CaLa₂As₂ (100) surface in P4/mbm, 4.0 Å thick layer by HSE06 => work function φ 3.06 eV
ZrAuCu (100) surface in I4mm, 3.4 Å thick layer by PBEsol => work function φ 3.74 eV
TiAsS₄ in P2/m, freestanding sheet, 1L by HSE06+D3(BJ) (remark: doubtful) => work function φ 6.14 eV
Pd₃Ag₈ (100) surface in C2/m, 8.6 Å thick layer by PBEsol => work function φ 4.51 eV
WGeAs (010) surface in C2/m, 6.5 Å thick layer by r²SCAN+SOC => work function φ 4.88 eV
Sc2Se in P63/mmc, (10-11) surface, 8.9 Å film by HSE06 => work function φ 3.26 eV
Au₂ZnAl₂ (010) surface in Pmmn, 8.7 Å thick layer by PBEsol => work function φ 4.58 eV
LaPdGe₂Si (100) surface in I4mm, 4.4 Å thick layer by rev-vdW-DF2 => work function φ 4.39 eV
FePd₅, slab cut parallel to the (010) plane, approximately 11 Å thick by HSE06 => work function φ 4.82 eV
Pd₈Al₂Sb (100) surface in C2/m, 13.2 Å thick layer by PBEsol => work function φ 4.58 eV
Nb₆WPd (100) surface in I4/mmm, 4.6 Å thick layer by r2SCAN => work function φ 4.28 eV
BaCo₂N₂, slab cut parallel to the (101) plane, ca. 8 Å thick, in the ordered crystal's own setting, outermost Co sites occupied by Fe by WC => work function φ 2.73 eV
TiPd3 in I4/mmm, (100) surface, 7.7 Å film by PBEsol => work function φ 4.60 eV
Sc₆SiS₅ (010) surface in C2/m, 16.5 Å thick layer by EV93 => work function φ 2.51 eV
V11Cr in Cmmm, (010) surface, 18.8 Å film by r²SCAN+rVV10 => work function φ 5.00 eV
PtAu in Cmmm, (100) surface, 9.7 Å film by EV93 => work function φ 4.32 eV